According to r²SCAN, La2Ir4ZnSi3 in No. 115 has a g(EF) of 0.62 per eV per atom. At the r²SCAN level, Ca11InP9 in Iba2 shows a number of 5s electrons per indium atom in filled states of 1.1, a normalized first moment of the occupied In 5s projected density of states about the VBM of -6.58 eV, a number of 5p electrons per indium atom in filled states of 2.1, a number of 3p electrons per phosphorus atom in filled states of 4.7 and a normalized first moment of the occupied P 3p projected density of states about the VBM of -1.72 eV. At the r²SCAN level, Ra2ScReO6 in No. 225 shows a mean atomic volume of 14.1 Å3/atom. At the r²SCAN level, MgMn6GaGe5 in Cm shows a bulk modulus of 78 GPa. At the r²SCAN+rVV10 level, Sn4As3Se in No. 12 shows an absorption cross section per particle volume (C_abs/V) for a small sphere immersed in water, 400 to 700 nm of 8.2 μm²/μm³ and an absorption cross section per particle volume (C_abs/V) for a small sphere immersed in water, 700 to 1350 nm of 5.5 μm²/μm³. At the r²SCAN level, Ti2IrPd5 in No. 55 shows a number of 3d electrons per titanium atom in filled states of 2.7, a centroid of the occupied Ti 3d PDOS (EF = 0) of -2.64 eV, a number of 5d electrons per iridium atom in filled states of 8.0, a centroid of the occupied Ir 5d PDOS (EF = 0) of -2.95 eV, a number of 4d electrons per palladium atom in filled states of 9.2 and a centroid of the occupied Pd 4d PDOS (EF = 0) of -3.32 eV. According to r²SCAN, TiIr3Zn2 in No. 65 has an interband ε2 at 0.5 eV of 25, an interband ε2 at 0.75 eV of 15, an interband ε2 at 1 eV of 17, an interband ε2 at 1.25 eV of 22, an interband ε2 at 1.5 eV of 23 and an interband ε2 at 2 eV of 22. According to r²SCAN, K2La2IrO7 in No. 167 has an average volume of potassium atoms by Bader partitioning of 17.9 Å3, an average volume of lanthanum atoms by Bader partitioning of 18.5 Å3, an average volume of iridium atoms by Bader partitioning of 10.3 Å3 and an average volume of oxygen atoms by Bader partitioning of 14.1 Å3. At the r²SCAN level, SrAu in No. 11 shows a R(450 nm) of 32 %, a R(550 nm) of 52 %, a R(633 nm) of 62 % and a R(650 nm) of 62 %. According to r²SCAN, HfMo3Mn8 in No. 156 has an average Bader charge of Hf of 1.38 e, an average Bader charge of Mo of -0.02 e and an average Bader charge of Mn of -0.16 e. According to r²SCAN+rVV10, CsSmMgCl6 in No. 149 has a conduction-band density-of-states effective mass of 3.5 m₀, a Nc at 300 K of 1.7e+20 cm⁻³, a CB1–CB2 separation of 0.14 eV, a hole mass of 6.3 m₀, a valence-band density-of-states effective mass of 14 m₀ and an effective density of states for holes at T = 300 K of 1.3e+21 cm⁻³. According to r²SCAN+rVV10 shifted to the HSE06 gap, LaNI in No. 12 has a computed excess of the optical onset over the energy gap of 0.49 eV, an E_onset (direct absorption, α = 10/μm) of 2.83 eV, an optical absorption coefficient for vertical transitions at a wavelength of 589 nm of 6.3 per μm and an ideal solar conversion efficiency of a 0.5 micron thick PV cell without phonon-assisted absorption of 21.4 %. At the r²SCAN level, Sc8CoAg2 in Cm shows a g(EF) of 0.71 per eV per atom. According to r²SCAN+rVV10 shifted to the HSE06 gap, Rb2HI in No. 166 has a static refractive index n(0) of 1.68, an ε_inf of 2.82, an index of refraction at 589 nm of 1.72, an optical birefringence (λ → ∞) of 0.023, a birefringence at a wavelength of 589 nm of 0.026 and an Abbe number Vd of 23. At the r²SCAN+rVV10 shifted to the HSE06 gap level, Ba2Cu2NpSe5 in No. 12 shows a 589 nm refractive index for polarization 13° off the c-axis of 2.58, a principal refractive index at 589 nm (12° from b) of 2.78 and a refractive index at 589 nm in a direction 40° from the a axis of 2.81. According to r²SCAN+rVV10, Ca6N2Te3 in No. 167 has a number of 2p electrons per nitrogen atom in filled states of 4.9, a normalized first moment of the occupied N 2p projected density of states about the VBM of -1.10 eV, a number of 5s electrons per tellurium atom in filled states of 1.8, a normalized first moment of the occupied Te 5s projected density of states about the VBM of -10.77 eV, a number of 5p electrons per tellurium atom in filled states of 5.4 and a normalized first moment of the occupied Te 5p projected density of states about the VBM of -2.38 eV.